Mg2Rh3In intermetallic (space group #123) / r²SCAN / reflectance (450 nm): 51 % / reflectance (550 nm): 55 % / reflectance (633 nm): 54 % / reflectance (650 nm): 55 %
LaCeRu2Sn2 intermetallic (space group #8) / r²SCAN / reflectance (450 nm): 46 % / reflectance (550 nm): 47 % / reflectance (633 nm): 49 % / reflectance (650 nm): 50 %
Sc4AsPSe2 (space group #10) / r²SCAN / reflectance (450 nm): 33 % / reflectance (550 nm): 28 % / reflectance (633 nm): 26 % / reflectance (650 nm): 25 %
Sr3Ni4Al2 intermetallic (space group #12) / r²SCAN / reflectance (450 nm): 51 % / reflectance (550 nm): 52 % / reflectance (633 nm): 55 % / reflectance (650 nm): 56 %
Ti2CoNi9 intermetallic (space group #123) / r²SCAN / reflectance (450 nm): 67 % / reflectance (550 nm): 65 % / reflectance (633 nm): 65 % / reflectance (650 nm): 66 %
La3AuZn2 intermetallic (space group #123) / r²SCAN / reflectance (450 nm): 59 % / reflectance (550 nm): 63 % / reflectance (633 nm): 61 % / reflectance (650 nm): 61 %
La2MgNi2 intermetallic (space group #127) / r²SCAN / reflectance (450 nm): 59 % / reflectance (550 nm): 59 % / reflectance (633 nm): 59 % / reflectance (650 nm): 60 %
scandium rhodium silicide (Sc2RhSi3) (space group #194) / r²SCAN / reflectance (450 nm): 50 % / reflectance (550 nm): 53 % / reflectance (633 nm): 55 % / reflectance (650 nm): 55 %
Au5Zn (space group C2/m) / r²SCAN / reflectance (450 nm): 44 % / reflectance (550 nm): 68 % / reflectance (633 nm): 88 % / reflectance (650 nm): 89 %
CaAg4ZnGa2 intermetallic (space group #166) / r²SCAN / reflectance (450 nm): 59 % / reflectance (550 nm): 67 % / reflectance (633 nm): 74 % / reflectance (650 nm): 76 %
MnFeIr2 intermetallic (space group #123) / r²SCAN / reflectance (450 nm): 67 % / reflectance (550 nm): 69 % / reflectance (633 nm): 63 % / reflectance (650 nm): 63 %
CrZn2Ga intermetallic (space group #123) / r²SCAN / reflectance (450 nm): 63 % / reflectance (550 nm): 57 % / reflectance (633 nm): 52 % / reflectance (650 nm): 52 %
thallium silver iodide (TlAgI3) (space group #11) / r2SCAN+rVV10 / reflectance (450 nm): 15 % / reflectance (550 nm): 10 % / reflectance (633 nm): 24 % / reflectance (650 nm): 25 %
yttrium gold germanide (YAu2Ge) (space group #63) / r²SCAN / reflectance (450 nm): 56 % / reflectance (550 nm): 57 % / reflectance (633 nm): 52 % / reflectance (650 nm): 51 %
La2Rh3ZnSn4 (space group P-4m2) / r²SCAN / reflectance (450 nm): 40 % / reflectance (550 nm): 48 % / reflectance (633 nm): 53 % / reflectance (650 nm): 54 %
Mg3Ag4 intermetallic (space group #139) / r²SCAN / reflectance (450 nm): 68 % / reflectance (550 nm): 64 % / reflectance (633 nm): 87 % / reflectance (650 nm): 88 %